First-principles data

Formula; Space group; Case; Method; Remark; Result
Ga1 N1; -; In-Mn pair (In(Ga)–Mn(Ga)), charge -1, spin 5/2, about Cs symmetry; PBEsol on HSE06 geometries; -; "spin population summed over all Ga atoms 0.17 electrons; spin population summed over all In atoms 0.01 electrons; spin population summed over all Mn atoms 4.33 electrons; spin population summed over all N atoms 0.49 electrons"
InGaZnO4; P2/m; Mn on Ga's site, Ga and Zn ordered in rows, charge -1, spin 5/2, about Cs symmetry; PBEsol on HSE06 geometries; -; "spin population summed over all Ga atoms 0.03 electrons; spin population summed over all In atoms 0.02 electrons; spin population summed over all Mn atoms 4.44 electrons; spin population summed over all O atoms 0.46 electrons; spin population summed over all Zn atoms 0.05 electrons"
Ga1 P1; -; N-O pair (N(P)–O(P)), charge 0, spin 1/2, about Cs symmetry; DD-PBE0 on HSE06 geometries; -; "spin population summed over all Ga atoms 0.57 electrons; spin population summed over all N atoms 0.08 electrons; spin population summed over all O atoms 0.07 electrons; spin population summed over all P atoms 0.28 electrons"
monoclinic ZrO2; P2_1/c, #14; Ga-Ta pair (Ga(Zr)–Ta(Zr)), charge +1, spin 1/2, about C1 symmetry; DD-PBE0 on HSE06 geometries; a lower, rearranged state exists; "spin population summed over all Ga atoms -0.01 electrons; spin population summed over all O atoms 1.03 electrons; spin population summed over all Ta atoms 0.00 electrons; spin population summed over all Zr atoms -0.03 electrons"
Hf1 O4 Zr1; Pc, #7; Ga-H pair (Ga(Hf)–H(i)), polar orthorhombic phase, Hf and Zr in alternate (001) planes, charge +1, spin 1/2, about C1 symmetry; r2SCAN on HSE06 geometries; a lower, rearranged state exists; "spin population summed over all Ga atoms 0.00 electrons; spin population summed over all H atoms 0.00 electrons; spin population summed over all Hf atoms -0.02 electrons; spin population summed over all O atoms 1.03 electrons; spin population summed over all Zr atoms -0.01 electrons"
β-Ga2O3; -; Mg-S pair (Mg(Ga)–S(O)), charge 0, spin 1/2, on the O site with 3 Ga at a mean 1.91 Å and the Ga site with 6 O at a mean 2.00 Å, about C1 symmetry; DFT-HSE06; this charge is never the stable one; "spin population summed over all Ga atoms 0.00 electrons; spin population summed over all Mg atoms 0.04 electrons; spin population summed over all O atoms 0.36 electrons; spin population summed over all S atoms 0.60 electrons"
tetragonal rutile SnO2; -; Ga-N pair (Ga(Sn)–N(O)), charge -1, spin 1/2, about C2v symmetry; DFT-HSE06; -; "spin population summed over all Ga atoms -0.01 electrons; spin population summed over all N atoms 0.94 electrons; spin population summed over all O atoms 0.07 electrons; spin population summed over all Sn atoms -0.01 electrons"
In1 P1; -; P-site Ga, charge -1, spin 1/2, about C1 symmetry; DD-PBE0 on HSE06 geometries; -; "spin population summed over all Ga atoms 0.29 electrons; spin population summed over all In atoms 0.33 electrons; spin population summed over all P atoms 0.39 electrons"